DFT results

We ran PET-OMat-S (machine-learned potential) on WGeSi in Cmmm, #65 and found that its modulus of rigidity (Hill average) is 138.3 GPa, its Young's modulus (Voigt–Reuss–Hill average) is 333.7 GPa, its VRH Poisson's ratio is 0.207, its longitudinal sound speed in the polycrystalline material is 5.873 km/s, its isotropic aggregate VS is 3.571 km/s and its θD^el is 481.4 K.

We ran GGA-PBEsol on Y4In2O in I4/mmm and found that its modulus of rigidity (Hill average) is 38.02 GPa, its Young's modulus (Voigt–Reuss–Hill average) is 97.08 GPa, its stiffness matrix element C11 is 146.6 GPa, its stiffness matrix element C12 is 45.76 GPa, its stiffness matrix element C13 is 38.58 GPa and its stiffness matrix element C33 is 117.5 GPa.

When ordered W2Al0.75Ga0.25 in Immm, #71 is calculated with GGA-PBEsol, the modulus of rigidity (Hill average) is 94.83 GPa, the Young's modulus (Voigt–Reuss–Hill average) is 250.0 GPa, the highest Γ-point phonon frequency of the simulation cell is 348.4 1/cm, the energy of mixing ΔE_mix (reference states: W2Al and W2Ga, both in space group I4/mmm) is -0.008 meV per atom, the VRH Poisson's ratio is 0.318 and the longitudinal sound speed in the polycrystalline material is 4.931 km/s.

When TiMoAl in P6_3/mmc, #194 is calculated with PET-MAD-S 1.6 (machine-learned potential), the modulus of rigidity (Hill average) is 73.42 GPa, the Young's modulus (Voigt–Reuss–Hill average) is 190.0 GPa, the stiffness matrix element C11 is 284.5 GPa, the stiffness matrix element C12 is 131.3 GPa, the stiffness matrix element C13 is 40.44 GPa and the stiffness matrix element C33 is 389.4 GPa.

When Sr8Pt2PdAu in P-1, #2 is calculated with MACE-MPA-0 (machine-learned potential), the modulus of rigidity (Hill average) is 7.69 GPa, the Young's modulus (Voigt–Reuss–Hill average) is 19.81 GPa, the highest Γ-point phonon frequency of the simulation cell is 121.2 1/cm, the energy of mixing ΔE_mix (reference states: Sr4PtPd and Sr4PtAu, both in space group C2/m) is 0.190 meV per atom, the VRH Poisson's ratio is 0.289 and the longitudinal sound speed in the polycrystalline material is 2.340 km/s.

We ran optB88-vdW on GaNbO4 in F-43m, #216 and found that its modulus of rigidity (Hill average) is 13.75 GPa, its Young's modulus (Voigt–Reuss–Hill average) is 39.14 GPa, its stiffness matrix element C11 is 97.14 GPa, its stiffness matrix element C12 is 79.80 GPa and its stiffness matrix element C44 is 18.72 GPa.

We ran DFT-LDA on BiAsSeTe2 in P2/m, #10 and found that its modulus of rigidity (Hill average) is 22.42 GPa, its Young's modulus (Voigt–Reuss–Hill average) is 55.96 GPa, its highest Γ-point phonon frequency of the simulation cell is 191.5 1/cm and its VRH Poisson's ratio is 0.248.

When BaSrSi in Pnma, #62 is calculated with DFT-LDA, the modulus of rigidity (Hill average) is 17.00 GPa, the Young's modulus (Voigt–Reuss–Hill average) is 43.33 GPa, the VRH Poisson's ratio is 0.275, the longitudinal sound speed in the polycrystalline material is 3.612 km/s, the isotropic aggregate VS is 2.014 km/s and the θD^el is 207.3 K.

When GeNb3C3Sn in R3m, #160 is calculated with PET-OMAD-S (machine-learned potential), the modulus of rigidity (Hill average) is 29.57 GPa, the Young's modulus (Voigt–Reuss–Hill average) is 83.16 GPa, the stiffness matrix element C11 is 192.4 GPa, the stiffness matrix element C12 is 103.7 GPa, the stiffness matrix element C13 is 121.4 GPa and the stiffness matrix element C33 is 277.8 GPa.

We ran PET-OMAD-S (machine-learned potential) on Sr2PBr in I4_1/amd, #141 and found that its modulus of rigidity (Hill average) is 21.62 GPa, its Young's modulus (Voigt–Reuss–Hill average) is 52.96 GPa, its stiffness matrix element C11 is 93.22 GPa, its stiffness matrix element C12 is 12.44 GPa, its stiffness matrix element C13 is 11.59 GPa and its stiffness matrix element C33 is 46.12 GPa.

When Zr2Cu3 in P4/nmm, #129 is calculated with MACE-MPA-0 (machine-learned potential), the modulus of rigidity (Hill average) is 34.89 GPa, the Young's modulus (Voigt–Reuss–Hill average) is 94.93 GPa, the stiffness matrix element C11 is 135.0 GPa, the stiffness matrix element C12 is 95.33 GPa, the stiffness matrix element C13 is 105.7 GPa and the stiffness matrix element C33 is 137.4 GPa. Experimentally, Zr2Cu3 (amorphous) has a Young's modulus of 74.5 GPa (293 K).

We ran SevenNet-0 (machine-learned potential) on CaZrP2O8 in P-3m1 and found that its modulus of rigidity (Hill average) is 32.17 GPa, its Young's modulus (Voigt–Reuss–Hill average) is 83.15 GPa, its stiffness matrix element C11 is 152.7 GPa, its stiffness matrix element C12 is 91.92 GPa, its stiffness matrix element C13 is 25.51 GPa and its stiffness matrix element C33 is 77.24 GPa.